LAK on r2SCAN geometries run on amorphous oxide with a metal composition of In:Ga:Zn = 3:1:2, O atom (bonded to 2 In and 2 Zn at 1.90 to 2.24 Å), melt-quench model no. 2, without defects (remark: such values missed their lab check; a learned potential made the glass) finished: ¹⁷O quadrupole coupling constant (C_Q) = -1.76 MHz
HSE06 on r2SCAN geometries run on InGaZnO4 quenched into the amorphous state at 270 K ps⁻¹, O atom (of a hydroxyl; neighbours Ga at 2.06 Å (which has 5 O), Zn at 2.14 Å (5 O), In at 2.17 Å (6 O); H at 0.964 Å; 0.96 Å from the defect) at interstitial H (charge +1; as a hydroxyl; nearest metals Ga at 2.3 Å, In at 2.5 Å, Ga at 2.5 Å, Zn at 2.6 Å and Ga at 2.7 Å) (remark: such values missed their lab check; a learned potential made the glass) finished: ¹⁷O quadrupole coupling constant (C_Q) = -6.14 MHz, asymmetry parameter η of the electric field gradient tensor = 0.47
HSE06 on r2SCAN geometries run on a-In2O3, O atom (bonded to 4 In; 2.66 Å from the defect) at an O vacancy (charge +2; the missing O was bonded to 4 In; nearest metals In at 2.5 Å, In at 2.6 Å, In at 2.6 Å, In at 2.8 Å and In at 3.3 Å) (remark: such values missed their lab check; a learned potential made the glass) finished: ¹⁷O quadrupole coupling constant (C_Q) = 3.73 MHz
HSE06 on r2SCAN geometries run on amorphous In-Ga oxide (In:Ga = 1:5), O atom (bonded to 1 In and 2 Ga; 2.81 Å from the defect) at an O vacancy holding one H (charge +1; as H on metal; the missing O was bonded to 3 Ga; nearest metals Ga at 1.9 Å, Ga at 2.1 Å, Ga at 2.3 Å, In at 3.0 Å and Ga at 3.4 Å) (remark: such values missed their lab check; a learned potential made the glass; the sign means little, as η is near 1) finished: ¹⁷O quadrupole coupling constant (C_Q) = 5.53 MHz
HSE06 on r2SCAN geometries run on non-crystalline In-Zn oxide of metal composition In:Zn = 1:3, O atom (bonded to 1 In and 4 Zn; to 1 In and 3 Zn without the defect; 3.36 Å from the defect) at an O vacancy (charge +2; the missing O was bonded to 2 In and 2 Zn; nearest metals In at 1.6 Å, Zn at 2.8 Å, In at 2.8 Å, Zn at 3.2 Å and Zn at 3.2 Å) (remark: such values missed their lab check; a learned potential made the glass; includes a lasting rearrangement of the glass) finished: ¹⁷O quadrupole coupling constant (C_Q) = 2.20 MHz
HSE06 on r2SCAN geometries run on amorphous oxide with a metal composition of In:Ga:Zn = 1:1:2, O atom (bonded to 2 In and 2 Zn; 2.66 Å from the defect) at an O vacancy holding two H (charge +2; as one H on metal and a hydroxyl; the missing O was bonded to 3 In and 1 Zn; nearest metals Zn at 1.9 Å, In at 2.0 Å, In at 2.3 Å, In at 2.9 Å and Zn at 3.7 Å) (remark: such values missed their lab check; a learned potential made the glass) finished: ¹⁷O quadrupole coupling constant (C_Q) = -3.65 MHz
HSE06 on r2SCAN geometries run on amorphous In-Ga-Zn oxide (In:Ga:Zn = 2:1:2), O atom (bonded to 2 In, 1 Ga and 1 Zn at 1.87 to 2.22 Å), defect-free, quenched sample 2 (remark: such values missed their lab check; a learned potential made the glass) finished: ¹⁷O quadrupole coupling constant (C_Q) = -1.93 MHz
r2SCAN with semicore states run on amorphous oxide with a metal composition of In:Ga:Zn = 2:2:1, O atom (bonded to 2 Ga and 1 Zn at 1.85 to 2.05 Å), melt-quench model no. 1, without defects (remark: such values missed their lab check; a learned potential made the glass) finished: ¹⁷O quadrupole coupling constant (C_Q) = 4.34 MHz
HSE06 on r2SCAN geometries run on non-crystalline In-Zn oxide of metal composition In:Zn = 1:1, O atom (bonded to 3 In and 1 Zn; 3.54 Å from the defect) at interstitial H (charge +1; as a hydroxyl; nearest metals Zn at 2.4 Å, Zn at 2.6 Å, In at 2.6 Å, In at 2.8 Å and In at 3.0 Å) (remark: such values missed their lab check; a learned potential made the glass) finished: ¹⁷O quadrupole coupling constant (C_Q) = -1.89 MHz
LAK on r2SCAN geometries run on non-crystalline Ga-Zn oxide of metal composition Ga:Zn = 1:1, O atom (bonded to 3 Ga; 2.84 Å from the defect) at an O vacancy holding two H (charge +2; as one H on metal and a hydroxyl; the missing O was bonded to 2 Ga and 1 Zn; nearest metals Ga at 1.7 Å, Ga at 2.1 Å, Zn at 2.2 Å, Zn at 3.3 Å and Zn at 3.5 Å) (remark: such values missed their lab check; a learned potential made the glass) finished: ¹⁷O quadrupole coupling constant (C_Q) = 5.43 MHz
HSE06 on r2SCAN geometries run on amorphous In-Ga-Zn oxide (In:Ga:Zn = 1:3:6), O atom (bonded to 2 Ga and 1 Zn; 3.90 Å from the defect) at interstitial H (charge +1; as a hydroxyl; nearest metals Zn at 2.2 Å, Zn at 2.4 Å, Zn at 2.4 Å, Ga at 2.6 Å and Zn at 2.8 Å) (remark: such values missed their lab check; a learned potential made the glass; includes a lasting rearrangement of the glass) finished: ¹⁷O quadrupole coupling constant (C_Q) = 5.23 MHz
HSE06 on r2SCAN geometries run on amorphous oxide with a metal composition of In:Ga:Zn = 3:2:1, O atom (bonded to 1 In, 1 Ga and 1 Zn; 3.19 Å from the defect) at an O vacancy holding two H (charge +2; as one H on metal and a hydroxyl; the missing O was bonded to 2 In and 1 Zn; nearest metals In at 1.9 Å, Zn at 2.3 Å, In at 2.6 Å, Ga at 2.9 Å and Ga at 3.3 Å) (remark: such values missed their lab check; a learned potential made the glass) finished: ¹⁷O quadrupole coupling constant (C_Q) = 4.22 MHz